Compound; Method; Remark; Result
junction between PbTiO3 and KNbO3, pseudomorphic on NdScO3(001); a dielectric-dependent hybrid+SOC; this method failed a lab check: barrier for electrons; conduction band offset ΔEc (positive if lower in PbTiO3) -0.456 eV
junction between Hg0.0625Mg0.9375S0.75Se0.25 and Zn0.25Mg0.75S0.8125Se0.1875, pseudomorphic on GaAs(110); HSE06+SOC; -; "conduction band offset ΔEc (positive if lower in Hg0.0625Mg0.9375S0.75Se0.25) 0.172 eV; valence band offset ΔEv (positive if lower in Zn0.25Mg0.75S0.8125Se0.1875) 0.096 eV; theoretical bandgap of Hg0.0625Mg0.9375S0.75Se0.25 3.512 eV; theoretical bandgap of Zn0.25Mg0.75S0.8125Se0.1875 3.780 eV"
In0.625Al0.375As0.375Sb0.625/GaSb on GaSb(001); HSE06+SOC; -; "conduction band offset ΔEc (positive if lower in In0.625Al0.375As0.375Sb0.625) 0.140 eV; valence band offset ΔEv (positive if lower in GaSb) -0.259 eV; theoretical bandgap of In0.625Al0.375As0.375Sb0.625 0.709 eV; theoretical bandgap of GaSb 0.589 eV"
junction between Ca0.5Pb0.5ZrO3 and Sr0.5Ca0.5Zr0.75Ti0.25O3, pseudomorphic on Sr0.5Ca0.5Zr0.75Ti0.25O3(001); a dielectric-dependent hybrid+SOC; this method failed a lab check: barrier for electrons; conduction band offset ΔEc (positive if lower in Ca0.5Pb0.5ZrO3) -0.808 eV
junction between In0.875Al0.125Sb and In0.6875Al0.3125Sb, pseudomorphic on InSb(001); HSE06+SOC; -; "conduction band offset ΔEc (positive if lower in In0.875Al0.125Sb) 0.181 eV; valence band offset ΔEv (positive if lower in In0.6875Al0.3125Sb) 0.033 eV; theoretical bandgap of In0.875Al0.125Sb 0.234 eV; theoretical bandgap of In0.6875Al0.3125Sb 0.448 eV"
junction between In0.0625Al0.625Ga0.3125Sb and Al0.375Ga0.625Sb, pseudomorphic on InAs(001); HSE06+SOC; -; "conduction band offset ΔEc (positive if lower in In0.0625Al0.625Ga0.3125Sb) -0.086 eV; valence band offset ΔEv (positive if lower in Al0.375Ga0.625Sb) -0.088 eV; theoretical bandgap of In0.0625Al0.625Ga0.3125Sb 1.238 eV; theoretical bandgap of Al0.375Ga0.625Sb 1.064 eV"
junction between Na0.5Ag0.5NbO3 and LaGa0.5In0.5O3, pseudomorphic on KTa0.25Nb0.75O3(001); a dielectric-dependent hybrid+SOC; this method failed a lab check: barrier for electrons; conduction band offset ΔEc (positive if lower in Na0.5Ag0.5NbO3) 2.133 eV
InP/In0.625Ga0.375As0.125P0.875 on InP(110); HSE06+SOC; -; "conduction band offset ΔEc (positive if lower in InP) -0.088 eV; valence band offset ΔEv (positive if lower in In0.625Ga0.375As0.125P0.875) -0.169 eV; theoretical bandgap of InP 1.384 eV; theoretical bandgap of In0.625Ga0.375As0.125P0.875 1.127 eV"
junction between Al0.375Ga0.625As0.5625Sb0.4375 and GaAs0.75Sb0.25, pseudomorphic on InP(001); HSE06+SOC; -; "conduction band offset ΔEc (positive if lower in Al0.375Ga0.625As0.5625Sb0.4375) -0.485 eV; valence band offset ΔEv (positive if lower in GaAs0.75Sb0.25) -0.131 eV; theoretical bandgap of Al0.375Ga0.625As0.5625Sb0.4375 1.216 eV; theoretical bandgap of GaAs0.75Sb0.25 0.600 eV"
junction between Al0.5625Ga0.4375N and Al0.1875Ga0.8125N, pseudomorphic on GaN(10−10); HSE06+SOC; -; "conduction band offset ΔEc (positive if lower in Al0.5625Ga0.4375N) -0.388 eV; theoretical bandgap of Al0.5625Ga0.4375N 4.117 eV; theoretical bandgap of Al0.1875Ga0.8125N 3.503 eV"
Cd0.8125Mg0.1875S0.8125Te0.1875/Zn0.5625Mg0.4375Se on InP(110); HSE06+SOC; -; "conduction band offset ΔEc (positive if lower in Cd0.8125Mg0.1875S0.8125Te0.1875) 0.533 eV; valence band offset ΔEv (positive if lower in Zn0.5625Mg0.4375Se) 0.159 eV; theoretical bandgap of Cd0.8125Mg0.1875S0.8125Te0.1875 1.872 eV; theoretical bandgap of Zn0.5625Mg0.4375Se 2.563 eV"
junction between Al0.5Ga0.5As0.875Sb0.125 and GaAs, pseudomorphic on GaAs(001); HSE06+SOC; -; "conduction band offset ΔEc (positive if lower in Al0.5Ga0.5As0.875Sb0.125) -0.316 eV; valence band offset ΔEv (positive if lower in GaAs) -0.041 eV; theoretical bandgap of Al0.5Ga0.5As0.875Sb0.125 1.662 eV; theoretical bandgap of GaAs 1.304 eV"
Si0.8125Ge0.15625Sn0.03125/Si0.5Ge0.5 on Si0.75Ge0.25(001); HSE06+SOC; -; "conduction band offset ΔEc (positive if lower in Si0.8125Ge0.15625Sn0.03125) 0.141 eV; valence band offset ΔEv (positive if lower in Si0.5Ge0.5) -0.219 eV; theoretical bandgap of Si0.8125Ge0.15625Sn0.03125 0.980 eV; theoretical bandgap of Si0.5Ge0.5 0.902 eV"
Zn0.5Cd0.5S0.375Se0.625/Al0.875Ga0.125As0.25Sb0.75 on InP(110); HSE06+SOC; this method failed a lab check: barrier for electrons; conduction band offset ΔEc (positive if lower in Zn0.5Cd0.5S0.375Se0.625) 0.706 eV
Al0.8125Ga0.1875As/In0.4375Ga0.5625P on GaAs(001); HSE06+SOC; -; "conduction band offset ΔEc (positive if lower in Al0.8125Ga0.1875As) -0.021 eV; valence band offset ΔEv (positive if lower in In0.4375Ga0.5625P) 0.009 eV; theoretical bandgap of Al0.8125Ga0.1875As 1.967 eV; theoretical bandgap of In0.4375Ga0.5625P 1.955 eV"
junction between GaAs and ZnS0.625Te0.375, pseudomorphic on GaAs(110); HSE06+SOC; this method failed a lab check: barrier for electrons; conduction band offset ΔEc (positive if lower in GaAs) 0.154 eV
junction between KTaO3 and K0.5Ag0.5TaO3, pseudomorphic on KTaO3(001); a dielectric-dependent hybrid+SOC; this method failed a lab check: barrier for electrons; conduction band offset ΔEc (positive if lower in KTaO3) 0.076 eV
junction between β-In0.25Ga1.75O3 and β-Al0.25Ga1.75O3, pseudomorphic on β-Ga2O3(001); a dielectric-dependent hybrid+SOC; -; "conduction band offset ΔEc (positive if lower in β-In0.25Ga1.75O3) 0.361 eV; theoretical bandgap of β-In0.25Ga1.75O3 4.863 eV; theoretical bandgap of β-Al0.25Ga1.75O3 5.231 eV"
Al0.8125Ga0.1875As0.9375P0.0625/In0.75Ga0.25As on In0.3125Al0.6875As(110); HSE06+SOC; -; "conduction band offset ΔEc (positive if lower in Al0.8125Ga0.1875As0.9375P0.0625) -0.808 eV; valence band offset ΔEv (positive if lower in In0.75Ga0.25As) -0.561 eV; theoretical bandgap of Al0.8125Ga0.1875As0.9375P0.0625 1.864 eV; theoretical bandgap of In0.75Ga0.25As 0.495 eV"
junction between PbTiO3 and Sr0.5Pb0.5HfO3, pseudomorphic on KTaO3(001); a dielectric-dependent hybrid+SOC; this method failed a lab check: barrier for electrons; conduction band offset ΔEc (positive if lower in PbTiO3) 1.126 eV
junction between AlAs0.0625P0.9375 and In0.125Ga0.875P, pseudomorphic on In0.125Ga0.875P(001); HSE06+SOC; -; "conduction band offset ΔEc (positive if lower in AlAs0.0625P0.9375) 0.573 eV; valence band offset ΔEv (positive if lower in In0.125Ga0.875P) -0.558 eV; theoretical bandgap of AlAs0.0625P0.9375 2.183 eV; theoretical bandgap of In0.125Ga0.875P 2.197 eV"
In0.125Al0.875As0.375P0.625/In0.3125Ga0.6875P on GaAs(001); HSE06+SOC; -; "conduction band offset ΔEc (positive if lower in In0.125Al0.875As0.375P0.625) 0.267 eV; valence band offset ΔEv (positive if lower in In0.3125Ga0.6875P) -0.262 eV; theoretical bandgap of In0.125Al0.875As0.375P0.625 1.955 eV; theoretical bandgap of In0.3125Ga0.6875P 1.960 eV"
junction between InSb and InAs0.125Sb0.875, pseudomorphic on InAs0.25Sb0.75(001); HSE06+SOC; a layer has next to no gap; "conduction band offset ΔEc (positive if lower in InSb) -0.181 eV; valence band offset ΔEv (positive if lower in InAs0.125Sb0.875) 0.075 eV; theoretical bandgap of InSb 0.106 eV; theoretical bandgap of InAs0.125Sb0.875 0.000 eV"
junction between ZnS0.25Se0.25Te0.5 and Hg0.3125Mg0.6875S0.875Te0.125, pseudomorphic on Zn0.125Cd0.875S(001); HSE06+SOC; -; "conduction band offset ΔEc (positive if lower in ZnS0.25Se0.25Te0.5) -0.773 eV; valence band offset ΔEv (positive if lower in Hg0.3125Mg0.6875S0.875Te0.125) 0.806 eV; theoretical bandgap of ZnS0.25Se0.25Te0.5 2.059 eV; theoretical bandgap of Hg0.3125Mg0.6875S0.875Te0.125 2.092 eV"
Sr0.5Pb0.5Zr0.25Ge0.75O3/PbTiO3 on Sr0.5Pb0.5Zr0.25Ge0.75O3(001); a dielectric-dependent hybrid+SOC; this method failed a lab check: barrier for electrons; conduction band offset ΔEc (positive if lower in Sr0.5Pb0.5Zr0.25Ge0.75O3) -0.937 eV
junction between In0.1875Al0.3125Ga0.5Sb and In0.9375Al0.0625P0.6875Sb0.3125, pseudomorphic on GaSb(001); HSE06+SOC; -; "conduction band offset ΔEc (positive if lower in In0.1875Al0.3125Ga0.5Sb) -0.699 eV; valence band offset ΔEv (positive if lower in In0.9375Al0.0625P0.6875Sb0.3125) 0.396 eV; theoretical bandgap of In0.1875Al0.3125Ga0.5Sb 0.909 eV; theoretical bandgap of In0.9375Al0.0625P0.6875Sb0.3125 0.606 eV"
junction between LaGaO3 and Na0.5Ag0.5Ta0.75Nb0.25O3, pseudomorphic on SrTiO3(001); a dielectric-dependent hybrid+SOC; this method failed a lab check: barrier for electrons; conduction band offset ΔEc (positive if lower in LaGaO3) -2.039 eV
junction between In0.25Al0.75P and Al0.6875Ga0.3125P, pseudomorphic on GaAs(001); HSE06+SOC; -; "conduction band offset ΔEc (positive if lower in In0.25Al0.75P) -0.073 eV; valence band offset ΔEv (positive if lower in Al0.6875Ga0.3125P) -0.138 eV; theoretical bandgap of In0.25Al0.75P 2.049 eV; theoretical bandgap of Al0.6875Ga0.3125P 1.838 eV"
junction between Hg0.25Mg0.75Se0.0625Te0.9375 and MgTe, pseudomorphic on CdTe(001); HSE06+SOC; -; "conduction band offset ΔEc (positive if lower in Hg0.25Mg0.75Se0.0625Te0.9375) 0.829 eV; valence band offset ΔEv (positive if lower in MgTe) 0.341 eV; theoretical bandgap of Hg0.25Mg0.75Se0.0625Te0.9375 1.765 eV; theoretical bandgap of MgTe 2.935 eV"
InAs/Zn0.4375Cd0.5625S0.3125Te0.6875 on GaSb(110); HSE06+SOC; this method failed a lab check: barrier for electrons; conduction band offset ΔEc (positive if lower in InAs) 0.799 eV
junction between BiYO3 and BaZr0.5Sn0.5O3, pseudomorphic on BiYO3(001); a dielectric-dependent hybrid+SOC; this method failed a lab check: barrier for electrons; conduction band offset ΔEc (positive if lower in BiYO3) 1.317 eV
junction between β-Al1.25Ga0.75O3 and β-Al0.25Ga1.75O3, pseudomorphic on β-Al0.5Ga1.5O3(001); a dielectric-dependent hybrid+SOC; -; "conduction band offset ΔEc (positive if lower in β-Al1.25Ga0.75O3) -0.960 eV; theoretical bandgap of β-Al1.25Ga0.75O3 6.495 eV; theoretical bandgap of β-Al0.25Ga1.75O3 5.348 eV"